Calculated properties

[DFT (r2SCAN)] cubic nickel monoaluminide (space group #221), point defect Cl_{i}, at 1 bar Cl2, assuming no compound formation (remark: not checked against measurements; the small cell strains the interstitial, raising its energy): log₁₀ ceq (dissolved Cl atoms per host atom, T = 100 °C) = -82.4, log₁₀ ceq (dissolved Cl atoms per host atom, T = 400 °C) = -47.5, log₁₀ ceq (dissolved Cl atoms per host atom, T = 800 °C) = -31.3
[DFT (r2SCAN)] Pd (space group Fm-3m), interstitial Cl, under 1 bar of Cl2, if no compound forms (remark: not checked against measurements; run without spin, though r2SCAN would give the crystal moments): log₁₀ ceq (dissolved Cl atoms per host atom, T = 100 °C) = -47.1, log₁₀ ceq (dissolved Cl atoms per host atom, T = 400 °C) = -28.3, log₁₀ ceq (dissolved Cl atoms per host atom, T = 800 °C) = -19.5
[PBEsol on rescaled r2SCAN geometries] NiSi (space group Pnma), interstitial Cl, Cl takes a site of Si and pushes that atom out, under 1 bar each of HCl and H2, if no compound forms (remark: not checked against measurements; the small cell strains the interstitial, raising its energy): log₁₀ ceq (dissolved Cl atoms per host atom, T = 100 °C) = -79.0, log₁₀ ceq (dissolved Cl atoms per host atom, T = 400 °C) = -46.0, log₁₀ ceq (dissolved Cl atoms per host atom, T = 800 °C) = -30.5
[RPBE on rescaled r2SCAN geometries] IrAl (space group Pm-3m), interstitial Cl, under 1 bar each of HCl and H2, if no compound forms (remark: not checked against measurements; the real crystal is probably full of vacancies, unlike this ideal one; the small cell strains the interstitial, raising its energy): log₁₀ ceq (dissolved Cl atoms per host atom, T = 100 °C) = -124.9, log₁₀ ceq (dissolved Cl atoms per host atom, T = 400 °C) = -71.4, log₁₀ ceq (dissolved Cl atoms per host atom, T = 800 °C) = -46.5
[RPBE on rescaled r2SCAN geometries] Ru2Al3 (space group I4/mmm), interstitial Cl, under 1 bar of Cl2, if no compound forms (remark: not checked against measurements): log₁₀ ceq (dissolved Cl atoms per host atom, T = 100 °C) = -65.7, log₁₀ ceq (dissolved Cl atoms per host atom, T = 400 °C) = -38.8, log₁₀ ceq (dissolved Cl atoms per host atom, T = 800 °C) = -26.3
[DFT (r2SCAN)] cubic ruthenium aluminide (space group #221), point defect Cl_{i}, in 1 bar HCl + 1 bar H2, provided no compound precipitates (remark: not checked against measurements): log₁₀ ceq (dissolved Cl atoms per host atom, T = 100 °C) = -81.1, log₁₀ ceq (dissolved Cl atoms per host atom, T = 400 °C) = -47.3, log₁₀ ceq (dissolved Cl atoms per host atom, T = 800 °C) = -31.6
[DFT (r2SCAN)] W (space group Im-3m), Cl trapped at a vacancy, vacancies in equilibrium, under 1 bar each of HCl and H2, if no compound forms (remark: not checked against measurements): log₁₀ ceq (dissolved Cl atoms per host atom, T = 100 °C) = -78.2, log₁₀ ceq (dissolved Cl atoms per host atom, T = 400 °C) = -45.1, log₁₀ ceq (dissolved Cl atoms per host atom, T = 800 °C) = -29.7
[PBEsol on rescaled r2SCAN geometries] cubic OsAl (space group #221), point defect Cl_{i}, at 1 bar Cl2, assuming no compound formation (remark: not checked against measurements): log₁₀ ceq (dissolved Cl atoms per host atom, T = 100 °C) = -81.6, log₁₀ ceq (dissolved Cl atoms per host atom, T = 400 °C) = -47.4, log₁₀ ceq (dissolved Cl atoms per host atom, T = 800 °C) = -31.5
[PBEsol on rescaled r2SCAN geometries] tetragonal copper dialuminide (space group #140), point defect Cl_{i}, in 1 bar HCl + 1 bar H2, provided no compound precipitates (remark: not checked against measurements): log₁₀ ceq (dissolved Cl atoms per host atom, T = 100 °C) = -33.9, log₁₀ ceq (dissolved Cl atoms per host atom, T = 400 °C) = -21.2, log₁₀ ceq (dissolved Cl atoms per host atom, T = 800 °C) = -15.2
[PBEsol on rescaled r2SCAN geometries] Al3Sc (space group Pm-3m), interstitial Cl, under 1 bar of Cl2, if no compound forms (remark: not checked against measurements): log₁₀ ceq (dissolved Cl atoms per host atom, T = 100 °C) = -46.4, log₁₀ ceq (dissolved Cl atoms per host atom, T = 400 °C) = -27.3, log₁₀ ceq (dissolved Cl atoms per host atom, T = 800 °C) = -18.3
[RPBE on rescaled r2SCAN geometries] cubic rhodium (space group #225), point defect Cl_{i}, in 1 bar HCl + 1 bar H2, provided no compound precipitates (remark: not checked against measurements; the small cell strains the interstitial, raising its energy): log₁₀ ceq (dissolved Cl atoms per host atom, T = 100 °C) = -89.8, log₁₀ ceq (dissolved Cl atoms per host atom, T = 400 °C) = -52.2, log₁₀ ceq (dissolved Cl atoms per host atom, T = 800 °C) = -34.8
[r2SCAN+rVV10 on rescaled r2SCAN geometries] cubic copper (space group #225), point defect Cl_{i}, in 1 bar HCl + 1 bar H2, provided no compound precipitates (remark: not checked against measurements; the small cell strains the interstitial, raising its energy): log₁₀ ceq (dissolved Cl atoms per host atom, T = 100 °C) = -73.9, log₁₀ ceq (dissolved Cl atoms per host atom, T = 400 °C) = -43.2, log₁₀ ceq (dissolved Cl atoms per host atom, T = 800 °C) = -28.9
[DFT (r2SCAN)] cubic ScAl (space group #221), point defect Cl_{i}, at 1 bar Cl2, assuming no compound formation (remark: not checked against measurements): log₁₀ ceq (dissolved Cl atoms per host atom, T = 100 °C) = -16.5, log₁₀ ceq (dissolved Cl atoms per host atom, T = 400 °C) = -11.2, log₁₀ ceq (dissolved Cl atoms per host atom, T = 800 °C) = -8.7
[RPBE on rescaled r2SCAN geometries] cubic cobalt aluminide (space group #221), point defect Cl_{i}, in 1 bar HCl + 1 bar H2, provided no compound precipitates (remark: not checked against measurements; run without spin, though r2SCAN would give the crystal moments; the small cell strains the interstitial, raising its energy): log₁₀ ceq (dissolved Cl atoms per host atom, T = 100 °C) = -112.3, log₁₀ ceq (dissolved Cl atoms per host atom, T = 400 °C) = -64.4, log₁₀ ceq (dissolved Cl atoms per host atom, T = 800 °C) = -42.1
[PBEsol on rescaled r2SCAN geometries] cubic ruthenium monosilicide (space group #221), point defect Cl_{i}, in 1 bar HCl + 1 bar H2, provided no compound precipitates (remark: not checked against measurements; the small cell strains the interstitial, raising its energy): log₁₀ ceq (dissolved Cl atoms per host atom, T = 100 °C) = -132.0, log₁₀ ceq (dissolved Cl atoms per host atom, T = 400 °C) = -75.4, log₁₀ ceq (dissolved Cl atoms per host atom, T = 800 °C) = -49.1
[RPBE on rescaled r2SCAN geometries] Ta2N (space group P-31m), interstitial Cl, Cl takes a site of N and pushes that atom out, under 1 bar of Cl2, if no compound forms (remark: not checked against measurements; the lowest interstitial has a host atom off its site, which may take a high barrier to reach): log₁₀ ceq (dissolved Cl atoms per host atom, T = 100 °C) = -82.5, log₁₀ ceq (dissolved Cl atoms per host atom, T = 400 °C) = -48.1, log₁₀ ceq (dissolved Cl atoms per host atom, T = 800 °C) = -32.1